DFT results

Calculations on Ti(CO3)2 (#205) with r2SCAN+rVV10 yield a ρ of 2.66 g/cm³, an energy relative to the most stable decomposition products of 38 meV/atom and a cohesive energy of 6.17 eV atom⁻¹. With r2SCAN+rVV10, we obtain for ordered Hg0.25Cd0.75Te (#215) a ρ of 6.28 g/cm³, an energy relative to the most stable decomposition products of 4 meV/atom and a cohesive energy of 2.27 eV atom⁻¹. With r2SCAN, we obtain for ZnGa6PbAs8 (#216) a ρ of 5.65 g/cm³, an energy relative to the most stable decomposition products of 35 meV/atom, a cohesive energy of 3.12 eV atom⁻¹ and a Fermi-level density of states of 0.02 per eV per atom. Calculations on LiPb5MnTa6S13 (#160) with r2SCAN yield a ρ of 7.98 g/cm³, an energy relative to the most stable decomposition products of 19 meV/atom, a cohesive energy of 5.11 eV atom⁻¹ and a Fermi-level density of states of 0.22 per eV per atom. Calculations on MgAlAsTe (#160) with r2SCAN+rVV10 yield a ρ of 3.86 g/cm³ and a cohesive energy of 3.48 eV atom⁻¹. In the lab, NaCrS2 (R-3m) shows a density of 3.3 g/cm³ (caswellsilverite, calculated from cell, X-ray). With r2SCAN, we obtain for O3-type NaCrS2 (R-3m) a ρ of 3.23 g/cm³, an energy relative to the most stable decomposition products of -106 meV/atom and a cohesive energy of 3.89 eV atom⁻¹. Calculations on MgSc2S4 (#12) with r2SCAN yield a ρ of 2.99 g/cm³, an energy relative to the most stable decomposition products of 69 meV/atom and a cohesive energy of 5.08 eV atom⁻¹. Calculations on Hf2Mo2N (#143) with r2SCAN yield a ρ of 12.03 g/cm³, an energy relative to the most stable decomposition products of 61 meV/atom, a cohesive energy of 6.57 eV atom⁻¹ and a Fermi-level density of states of 0.40 per eV per atom. Calculations on Zr2WN4 (#227) with r2SCAN yield a ρ of 7.85 g/cm³, a cohesive energy of 6.73 eV atom⁻¹ and a Fermi-level density of states of 0.26 per eV per atom. With r2SCAN, we obtain for Ti2Co3RuIn2 (Pn-3m) a ρ of 8.67 g/cm³, an energy relative to the most stable decomposition products of 60 meV/atom, a cohesive energy of 4.62 eV atom⁻¹ and a Fermi-level density of states of 0.33 per eV per atom. Calculations on Mg2ZrO3 (#119) with r2SCAN yield a ρ of 4.85 g/cm³, an energy relative to the most stable decomposition products of 59 meV/atom, a cohesive energy of 5.83 eV atom⁻¹ and a Fermi-level density of states of 0.11 per eV per atom. Calculations on MoPNSe3 (#2) with r2SCAN+rVV10 yield a ρ of 5.24 g/cm³, an energy relative to the most stable decomposition products of 75 meV/atom and a cohesive energy of 4.18 eV atom⁻¹. With r2SCAN, we obtain for Li7O2 (#164) a ρ of 1.26 g/cm³, an energy relative to the most stable decomposition products of 97 meV/atom, a cohesive energy of 3.08 eV atom⁻¹ and a Fermi-level density of states of 0.16 per eV per atom. Calculations on PdCu2Sb2 (#12) with r2SCAN+rVV10 yield a ρ of 8.50 g/cm³, an energy relative to the most stable decomposition products of 35 meV/atom, a cohesive energy of 3.84 eV atom⁻¹ and a Fermi-level density of states of 0.36 per eV per atom. With r2SCAN+rVV10, we obtain for Na2CdTe2 (#72) a ρ of 4.48 g/cm³, an energy relative to the most stable decomposition products of 28 meV/atom and a cohesive energy of 2.58 eV atom⁻¹. With r2SCAN+rVV10, we obtain for Ni3Sb4 (#10) (NSP calculation) a ρ of 8.36 g/cm³, a cohesive energy of 3.91 eV atom⁻¹ and a Fermi-level density of states of 0.488 per eV per atom. Calculations on Nb5Fe3 (#65) with r2SCAN yield a ρ of 8.41 g/cm³, an energy relative to the most stable decomposition products of 113 meV/atom, a cohesive energy of 5.68 eV atom⁻¹ and a Fermi-level density of states of 0.84 per eV per atom. Calculations on HfZr2C (#139) with r2SCAN yield a ρ of 8.47 g/cm³, an energy relative to the most stable decomposition products of 147 meV/atom, a cohesive energy of 6.77 eV atom⁻¹ and a Fermi-level density of states of 0.98 per eV per atom. With r2SCAN, we obtain for Cu2AgIn3 (#157) a ρ of 8.34 g/cm³, an energy relative to the most stable decomposition products of 36 meV/atom, a cohesive energy of 3.00 eV atom⁻¹ and a Fermi-level density of states of 0.30 per eV per atom. With r2SCAN+rVV10, we obtain for RuVO5 (#57) a ρ of 5.35 g/cm³, an energy relative to the most stable decomposition products of 14 meV/atom and a cohesive energy of 5.47 eV atom⁻¹. With r2SCAN+rVV10, we obtain for Al6O8(O2) (#12) a ρ of 3.61 g/cm³, an energy relative to the most stable decomposition products of 75 meV/atom and a cohesive energy of 6.27 eV atom⁻¹. Calculations on Mo4RhB4 (C2/m) with r2SCAN yield a ρ of 9.10 g/cm³, an energy relative to the most stable decomposition products of 32 meV/atom, a cohesive energy of 6.32 eV atom⁻¹ and a Fermi-level density of states of 0.49 per eV per atom. Calculations on La3Hf4N3 (#11) with r2SCAN yield a ρ of 9.95 g/cm³, an energy relative to the most stable decomposition products of 54 meV/atom, a cohesive energy of 6.29 eV atom⁻¹ and a Fermi-level density of states of 0.52 per eV per atom. With r2SCAN, we obtain for PbInTiS4 (#62) a ρ of 5.59 g/cm³, an energy relative to the most stable decomposition products of 39 meV/atom, a cohesive energy of 4.12 eV atom⁻¹ and a Fermi-level density of states of 0.18 per eV per atom.